DFT results

Calculations on Be2Si3C4 (P-4m2) with DFT-r2SCAN yield a reflectance at 58.4 nm by TDDFT of 41.0 %, a reflectance at 30.4 nm by TDDFT of 0.86 %, a depth of absorption at 58.4 nm by TDDFT of 9.4 nm and a depth of absorption at 30.4 nm by TDDFT of 52.2 nm.

Calculations on CaTiO3 (R-3) (temperature: 300) with Boltzmann equation in PET-MAD, on a structure that the potential relaxed and DFT didn't yield a share of the lattice thermal conductivity that is tunnelling between modes at 300 K by the Boltzmann equation in a learned potential of 8.83 %, a share of the heat-carrying phonons' scattering that is by four-phonon collisions at 300 K by the Boltzmann equation in a learned potential of 5.1 %, a free path beyond which half of the heat is carried at 300 K by the Boltzmann equation in a learned potential of 38.7 nm, a lattice thermal conductivity along a at 300 K by the Boltzmann equation in a learned potential of 8.24 W/(m K), a lattice thermal conductivity along b at 300 K by the Boltzmann equation in a learned potential of 8.24 W/(m K) and a lattice thermal conductivity along c at 300 K by the Boltzmann equation in a learned potential of 7.00 W/(m K). When CaTiO3 (Pnma) is measured, the thermal conductivity is 4.73 W/(m K) (317.8 K).

With r2SCAN's bands fitted to HSE06's (with spin-orbit coupling), we obtain for HgAsP (P41212) (temperature: 600, bands: hse06, carriers: holes, doping: 19) a band gap of the bands used, in HSE06 with spin-orbit coupling of 1.08 eV.

Calculations on Sn4Sb (R-3m) with DFT-r2SCAN yield a resistivity at 300 K of 18.7 μΩ cm.

Calculations on Bi2Te (P-3m1) with r2SCAN+D4 yield a volume of 34.5 Å³/atom.

With Boltzmann equation in the hybrid HSE06, we obtain for LaAuSn (F-43m) (temperature: 300) a mean lattice thermal conductivity at 300 K by the Boltzmann equation in HSE06 of 3.06 W/(m K), a lattice thermal conductivity in its worst direction at 300 K by the Boltzmann equation in HSE06 of 3.06 W/(m K), a ratio of the best direction's lattice thermal conductivity to the worst's at 300 K by the Boltzmann equation in HSE06 of 1.00, a mean width of the phonons, as a share of their frequency, in HSE06 at 300 K of 1.8 % and a share of the lattice thermal conductivity that is tunnelling between modes at 300 K by the Boltzmann equation in HSE06 of 1.62 %.

Calculations on ZnPdO2 (P42/mmc) with DFT-r2SCAN yield a density of 6.90 g/cm³, an energy above competing phases of 61 meV/atom and a cohesive energy of 3.84 eV/atom.

With DFT-PBEsol, we obtain for ScGaO3 (Pna21) a bulk modulus of 170 GPa.

With DFT-r2SCAN, we obtain for a (201)-oriented MgIn4Se7 surface (C2) a surface energy of 0.45 J/m2.

Calculations on chalcopyrite CuAlTe2 with DFT-r2SCAN yield a magnetic moment of 0.00 μB/atom.

Calculations on Mg8Cu8GaSn7 (F-43m) with DFT-r2SCAN yield a bulk modulus of 73 GPa.

With DFT-r2SCAN, we obtain for ScNiAl2 (Cmcm) a phonon-limited resistivity at 300 K along the best direction in r2SCAN of 11.48 μΩ cm, a ratio of the highest to the lowest resistivity by direction in r2SCAN of 2.12, a phonon-limited resistivity at 77 K by Ziman's formula in r2SCAN of 1.83 μΩ cm, a rise of the phonon-limited resistivity with temperature at 300 K in r2SCAN of 0.389 % per K, a Drude lifetime of the electrons at 300 K in r2SCAN of 17.3 fs and a plasma energy in r2SCAN of 4.07 eV.